First-principles data

According to r2SCAN, the (11-20) twin–matrix interface in TaN (structure type WC) (remark: not checked against measurements) has an EGB of 0.938 J/m2 and an areal excess volume of 0.11 Å.
At the PBEsol level, the Σ5 (740)_1/(810)_2 ATGB (rotation axis [001]) in FCC Al (remark: the same calculation in r2SCAN missed its lab check) shows an EGB of 0.570 J/m2.
At the PBEsol level, the Σ49 (853)[-111] symmetric tilt grain boundary in fcc Rh (remark: the same calculation in r2SCAN missed its lab check) shows an EGB of 1.601 J/m2.
According to PBEsol, WSi2 (C11b), (118)[1-10] symmetric tilt grain boundary (remark: not checked against measurements) has an EGB of 2.252 J/m2.
According to RPBE, the (31-44) twin boundary in A3 Zr (remark: the same calculation in r2SCAN missed its lab check; a lower structure may exist; may depend on the cell's size; the boundary is a wide layer) has an EGB of 0.668 J/m2.
At the PBEsol level, the fcc Cu Σ11(332)[1-10] STGB (remark: the same calculation in r2SCAN missed its lab check) shows an EGB of 0.807 J/m2.
At the r2SCAN level, the (100) twin boundary in β-Ga2O3 (remark: not checked against measurements) shows an EGB of 0.011 J/m2 and a volume expansion per unit grain boundary area of -0.02 Å.
At the PBEsol level, the Σ5 (210)[001] symmetric tilt grain boundary in rock-salt HfN (remark: not checked against measurements) shows an EGB of 1.952 J/m2.
At the RPBE level, the Σ3 (110)/(114)[1-10] asymmetric tilt grain boundary in fcc Ag (remark: the same calculation in r2SCAN missed its lab check) shows an EGB of 0.222 J/m2.
According to PBEsol, the Σ17(410)[001] STGB in rocksalt MgO (remark: not checked against measurements) has an EGB of 1.635 J/m2.
According to PBEsol, the asymmetric 51.7° grain boundary (6 -8 5)/(2 0 -1) (Σ25) in fluorite NiSi2 (remark: not checked against measurements) has an EGB of 1.05 J/m2.
According to PBEsol, the symmetric (111)[1-10] tilt boundary of a rutile TiO2 bicrystal (remark: not checked against measurements; may depend on the cell's size) has an EGB of 0.618 J/m2.
According to r2SCAN, the Σ11 (332)[1-10] symmetric tilt grain boundary in bcc W (remark: this method missed its lab check) has an EGB of 2.578 J/m2 and an areal excess volume of 0.26 Å.
At the r2SCAN level, the Σ19 (331)[1-10] symmetric tilt grain boundary in L12 Al3Sc (remark: not checked against measurements) shows an EGB of 1.101 J/m2 and an areal excess volume of 0.43 Å.
At the PBEsol level, the asymmetric 52.2° grain boundary (5 -11 3)/(-5 -9 7) (Σ31) in CsCl-type NiAl (remark: not checked against measurements; may depend on the cell's size) shows an EGB of 1.19 J/m2.
At the r2SCAN level, the Σ27 (115)[1-10] symmetric tilt grain boundary in fcc Ir (remark: this method missed its lab check) shows an EGB of 1.663 J/m2 and an areal excess volume of 0.34 Å.